{"compound": "ordered In0.8Ga0.2As(11-20)", "space_group": "R3m, No. 160", "system": "6.4 Å thick layer", "method": "DFT-PBEsol", "ionization energy [eV]": 4.9}
{"compound": "Ga3As2Sb(100)", "space_group": "I-4m2, No. 119", "system": "10.3 Å thick layer", "method": "HSEsol", "ionization energy [eV]": 5.1}
{"compound": "galena (PbS)", "space_group": "Fm-3m", "system": "(001) surface, 11.8 Å film", "method": "DFT-HSE06", "ionization energy [eV]": 4.7, "expt.": "PbS (Fm-3m): ionisation energy = 5 eV (photoemission threshold)"}
{"compound": "CuPt-ordered In0.5Ga0.5Sb(11-20)", "space_group": "R3m, No. 160", "system": "11.4 Å thick layer", "method": "HSE06+D3(BJ)-ATM", "ionization energy [eV]": 4.9}
{"compound": "InTe", "space_group": "R3m", "system": "sheet, 3 layers", "method": "PBE+D3(BJ)", "remark": "doubtful", "ionization energy [eV]": 4.8}
{"compound": "ordered SnTe0.5Se0.5", "system": "freestanding sheet", "method": "HSE06@PBE", "ionization energy [eV]": 3.9}
{"compound": "Zn2SeTe", "space_group": "P3m1", "system": "(11-20) surface, 8.4 Å film", "method": "HSE06@PBE", "ionization energy [eV]": 6.1}
{"compound": "Tl4V2O7", "space_group": "P-3m1", "system": "(10-10) surface, 15.8 Å film", "method": "DFT-PBE", "ionization energy [eV]": 5.7}